{"compound": "NaMgAlCl₆", "space_group": "P3̄1c", "method": "r²SCAN", "electric field gradient (EFG) V_zz at chlorine nuclei [×10²¹ V/m²]": 9.48, "EFG asymmetry (Cl)": 0.95, "Cl quadrupolar coupling constant C_Q (absolute value) [MHz]": 18.7, "maximum chlorine nuclear quadrupole resonance (NQR) frequency [MHz]": 10.7}
{"compound": "Tl₂GeIBrCl₂", "space_group": "I4mm", "method": "r2SCAN+rVV10", "electric field gradient (EFG) V_zz at germanium nuclei [×10²¹ V/m²]": -1.72, "EFG asymmetry (Ge)": 0.00, "Ge quadrupolar coupling constant C_Q (absolute value) [MHz]": 8.16, "maximum germanium nuclear quadrupole resonance (NQR) frequency [MHz]": 1.36, "electric field gradient (EFG) V_zz at iodine nuclei [×10²¹ V/m²]": 14.3, "EFG asymmetry (I)": 0.00}
{"compound": "SrYCuTe₃", "space_group": "Pnma", "method": "r2SCAN+rVV10", "electric field gradient (EFG) V_zz at strontium nuclei [×10²¹ V/m²]": -1.91, "EFG asymmetry (Sr)": 0.23, "Sr quadrupolar coupling constant C_Q (absolute value) [MHz]": 14.1, "maximum strontium nuclear quadrupole resonance (NQR) frequency [MHz]": 2.34, "electric field gradient (EFG) V_zz at yttrium nuclei [×10²¹ V/m²]": 0.65, "EFG asymmetry (Y)": 0.89}
{"compound": "Mg₃Ag₂Ga", "space_group": "P4/mmm", "method": "r²SCAN", "electric field gradient (EFG) V_zz at silver nuclei [×10²¹ V/m²]": 0.22, "EFG asymmetry (Ag)": 0.00, "electric field gradient (EFG) V_zz at gallium nuclei [×10²¹ V/m²]": -1.32, "EFG asymmetry (Ga)": 0.00, "Ga quadrupolar coupling constant C_Q (absolute value) [MHz]": 5.45, "maximum gallium nuclear quadrupole resonance (NQR) frequency [MHz]": 2.73}
{"compound": "Y₄P₃Te", "space_group": "P6₃/mmc", "method": "r²SCAN", "electric field gradient (EFG) V_zz at tellurium nuclei [×10²¹ V/m²]": 5.93, "EFG asymmetry (Te)": 0.00}
{"compound": "LaRh₄Cu", "space_group": "P6̄m2", "method": "r²SCAN", "electric field gradient (EFG) V_zz at lanthanum nuclei [×10²¹ V/m²]": 6.77, "EFG asymmetry (La)": 0.00, "La quadrupolar coupling constant C_Q (absolute value) [MHz]": 33.7, "maximum lanthanum nuclear quadrupole resonance (NQR) frequency [MHz]": 7.22, "electric field gradient (EFG) V_zz at copper nuclei [×10²¹ V/m²]": -3.32, "EFG asymmetry (Cu)": 0.00}
{"compound": "MgIn₂GeN₄", "space_group": "I4̄2m", "method": "r²SCAN", "electric field gradient (EFG) V_zz at nitrogen nuclei [×10²¹ V/m²]": -3.18, "EFG asymmetry (N)": 0.99, "N quadrupolar coupling constant C_Q (absolute value) [MHz]": 1.57, "maximum nitrogen nuclear quadrupole resonance (NQR) frequency [MHz]": 1.57}
{"compound": "TlCdBr2Cl", "space_group": "P4/mmm", "method": "r2SCAN+rVV10", "electric field gradient (EFG) V_zz at thallium nuclei [×10²¹ V/m²]": -1.90, "EFG asymmetry (Tl)": 0.00, "electric field gradient (EFG) V_zz at cadmium nuclei [×10²¹ V/m²]": -2.89, "EFG asymmetry (Cd)": 0.00, "electric field gradient (EFG) V_zz at bromine nuclei [×10²¹ V/m²]": 21.6, "EFG asymmetry (Br)": 0.08}
{"compound": "Y₂RuPd", "space_group": "P4/mmm", "method": "r²SCAN", "electric field gradient (EFG) V_zz at yttrium nuclei [×10²¹ V/m²]": 1.41, "EFG asymmetry (Y)": 0.00, "electric field gradient (EFG) V_zz at ruthenium nuclei [×10²¹ V/m²]": 4.17, "EFG asymmetry (Ru)": 0.00, "Ru quadrupolar coupling constant C_Q (absolute value) [MHz]": 46.4, "maximum ruthenium nuclear quadrupole resonance (NQR) frequency [MHz]": 13.9}
{"compound": "BiBr₂Cl", "space_group": "C2/m", "method": "r2SCAN+rVV10", "electric field gradient (EFG) V_zz at bismuth nuclei [×10²¹ V/m²]": -6.23, "EFG asymmetry (Bi)": 0.48, "Bi quadrupolar coupling constant C_Q (absolute value) [MHz]": 63.5, "maximum bismuth nuclear quadrupole resonance (NQR) frequency [MHz]": 10.4, "electric field gradient (EFG) V_zz at bromine nuclei [×10²¹ V/m²]": -24.4, "EFG asymmetry (Br)": 0.02}
{"compound": "La6Au2NS", "space_group": "P21/c", "method": "r2SCAN+rVV10", "electric field gradient (EFG) V_zz at nitrogen nuclei [×10²¹ V/m²]": 1.16, "EFG asymmetry (N)": 0.17, "N quadrupolar coupling constant C_Q (absolute value) [MHz]": 0.571, "maximum nitrogen nuclear quadrupole resonance (NQR) frequency [MHz]": 0.453, "electric field gradient (EFG) V_zz at sulfur nuclei [×10²¹ V/m²]": -0.64, "EFG asymmetry (S)": 0.76}
{"compound": "Ti2TaSb", "space_group": "Ama2", "method": "r²SCAN", "electric field gradient (EFG) V_zz at tantalum nuclei [×10²¹ V/m²]": -3.63, "EFG asymmetry (Ta)": 0.45, "Ta quadrupolar coupling constant C_Q (absolute value) [MHz]": 278, "maximum tantalum nuclear quadrupole resonance (NQR) frequency [MHz]": 58.4, "electric field gradient (EFG) V_zz at antimony nuclei [×10²¹ V/m²]": 0.58, "EFG asymmetry (Sb)": 0.01}
{"compound": "Y4RhIr3", "space_group": "P4/mmm", "method": "r²SCAN", "electric field gradient (EFG) V_zz at yttrium nuclei [×10²¹ V/m²]": -1.48, "EFG asymmetry (Y)": 0.42, "electric field gradient (EFG) V_zz at rhodium nuclei [×10²¹ V/m²]": -1.76, "EFG asymmetry (Rh)": 0.00}
{"compound": "Ti₄InC₂As", "space_group": "P6̄m2", "method": "r²SCAN", "electric field gradient (EFG) V_zz at arsenic nuclei [×10²¹ V/m²]": -11.1, "EFG asymmetry (As)": 0.00, "As quadrupolar coupling constant C_Q (absolute value) [MHz]": 83.6, "maximum arsenic nuclear quadrupole resonance (NQR) frequency [MHz]": 41.8}
{"compound": "Hf₆ZnSe₂", "space_group": "P6̄2m", "method": "r²SCAN", "electric field gradient (EFG) V_zz at zinc nuclei [×10²¹ V/m²]": -6.73, "EFG asymmetry (Zn)": 0.00, "Zn quadrupolar coupling constant C_Q (absolute value) [MHz]": 19.9, "maximum zinc nuclear quadrupole resonance (NQR) frequency [MHz]": 5.96, "electric field gradient (EFG) V_zz at selenium nuclei [×10²¹ V/m²]": -0.20, "EFG asymmetry (Se)": 0.00}
{"compound": "SrAg₈In₃", "space_group": "R3m", "method": "r²SCAN", "electric field gradient (EFG) V_zz at strontium nuclei [×10²¹ V/m²]": -1.43, "EFG asymmetry (Sr)": 0.00, "Sr quadrupolar coupling constant C_Q (absolute value) [MHz]": 10.6, "maximum strontium nuclear quadrupole resonance (NQR) frequency [MHz]": 1.76}